Computed values

AlN, substitutional Hf on the Al site complexed with substitutional Si on the Al site, charge 0, C1 symmetry by PBEsol at r²SCAN's lattice → average Si–N bond length over 3 bonds to the defect Si 1.831 Å